SrZrPd₂ (space group #123), neutral Sr-site vacancy, 32-atom cell by PBEsol => electronic density of states near the Fermi level (within about 0.4 eV) 0.608 states/eV per atom
Zr₃In (space group #194), neutral In on the Zr site (site 2 of 2), 32-atom cell by HSE06 (remark: doubtful: the average over energy may be far from the value at the Fermi level itself, and can even change the other way) => electronic density of states near the Fermi level (within about 0.4 eV) 0.706 states/eV per atom
Co₅NiSe₈ (space group #119) by PBEsol => electronic density of states near the Fermi level (within about 0.4 eV) 0.613 states/eV per atom
L12 AuCu₃ (space group #221), Y-for-Au substitution, 1 in 8 by r²SCAN+SOC => electronic density of states near the Fermi level (within about 0.4 eV) 0.305 states/eV per atom
Zr₆RuSn₂ (space group #189), neutral H in an interstitial position, 27-atom cell by SOGGA => electronic density of states near the Fermi level (within about 0.4 eV) 0.955 states/eV per atom
1T-NbSe₂, Sc-for-Nb substitution, 11.1% Sc by MS2 => electronic density of states near the Fermi level (within about 0.4 eV) 0.508 states/eV per atom
Ba₃Nb₄O₁₂ (space group #229), neutral H in an interstitial position, 38-atom cell by SOGGA (remark: doubtful: the k-mesh, or the interpolation on it, may be too coarse) => electronic density of states near the Fermi level (within about 0.4 eV) 0.201 states/eV per atom
Mn₂FePtNi₈ (space group #8) by HSE06 => electronic density of states near the Fermi level (within about 0.4 eV) 0.212 states/eV per atom, electron spin polarization in an energy window around EF 1.13 %, largest local magnetic moment (spin contribution) 3.963 Bohr magnetons
CaMg₅Sc₄ (space group #123), neutral Sc on the Mg site (site 1 of 3), 40-atom cell by PBEsol => electronic density of states near the Fermi level (within about 0.4 eV) 1.150 states/eV per atom
Hf₂Au₂In (space group #136), Tl-for-In substitution, 1 in 8 by HISS => electronic density of states near the Fermi level (within about 0.4 eV) 0.383 states/eV per atom
MoSi2-type Cr₂Al, Mo-for-Cr substitution, 25% Mo by r2SCAN => electronic density of states near the Fermi level (within about 0.4 eV) 0.706 states/eV per atom
Nb2PtAl3 (space group P63/mmc) by MS-PBEl => electronic density of states near the Fermi level (within about 0.4 eV) 0.391 states/eV per atom
Nb3Te4 (space group P63/m) by r²SCAN+D3(BJ) => electronic density of states near the Fermi level (within about 0.4 eV) 0.412 states/eV per atom
ZrIrSn (space group #62) by SCAN => electronic density of states near the Fermi level (within about 0.4 eV) 0.471 states/eV per atom
TiNb₄TaC₆ (space group #1), neutral Nb-site vacancy (site 1 of 4), 36-atom cell by r2SCAN => electronic density of states near the Fermi level (within about 0.4 eV) 0.288 states/eV per atom
AgIn (space group P6/mmm) by TM => electronic density of states near the Fermi level (within about 0.4 eV) 0.367 states/eV per atom
La₂YSb₂ (space group #127), neutral C in an interstitial position, 30-atom cell by PBEsol => electronic density of states near the Fermi level (within about 0.4 eV) 0.777 states/eV per atom
Ga₄Al₄N₇As (space group #8), Hg-for-Al substitution (site 3 of 4), 25% Hg by HSE06 (remark: doubtful: the k-mesh, or the interpolation on it, may be too coarse) => electronic density of states near the Fermi level (within about 0.4 eV) 0.074 states/eV per atom
PtPd₃ (space group #187), Ga-for-Pt substitution, 1 in 9 by HSE06 => electronic density of states near the Fermi level (within about 0.4 eV) 1.170 states/eV per atom
SrPdAgSi₂ (space group #119) by PBEsol => electronic density of states near the Fermi level (within about 0.4 eV) 0.432 states/eV per atom
CaCuSn (space group Pnma), In substituting for Sn, 1 in 8 by r2SCAN => electronic density of states near the Fermi level (within about 0.4 eV) 0.404 states/eV per atom
ZrNi₂Si₂ (space group #139), vanadium-for-Zr substitution, 1 in 5 by LDA => electronic density of states near the Fermi level (within about 0.4 eV) 0.649 states/eV per atom, total magnetization of the cell 0.000 Bohr magnetons, largest local magnetic moment (spin contribution) 0.000 Bohr magnetons
CaYSn2 (space group P4/mmm), Ge substituting for Sn, 1 in 16 by HSE06 => electronic density of states near the Fermi level (within about 0.4 eV) 0.483 states/eV per atom
TiAg₄ (space group #12), W-for-Ti substitution, 1 in 6 by r2SCAN => electronic density of states near the Fermi level (within about 0.4 eV) 0.763 states/eV per atom